DFT results

AlxGa1−xAs (x = 0.1875)/aluminum phosphide on a (001) GaAs substrate was studied in HSE06 + spin-orbit coupling, where its Ec(second layer) - Ec(first layer) equals -0.465 eV, its Ev(first layer) - Ev(second layer) equals 0.817 eV, its theoretical band gap Eg of the first layer equals 1.53 eV and its theoretical band gap Eg of the second layer equals 1.89 eV.